Calculated properties

We ran r2SCAN on a statistically disordered mixed crystal of Lu₀.₅V₀.₅B₂ (P6/mmm) and found that its ⟨dNN(V–B)⟩ is 2.42 angstrom and its ⟨dNN(Lu–B)⟩ is 2.50 angstrom. We ran r2SCAN on a random alloy of In1.5La0.5O3 (Ia-3) and found that its ⟨dNN(In–O)⟩ is 2.21 angstrom and its ⟨dNN(La–O)⟩ is 2.40 angstrom.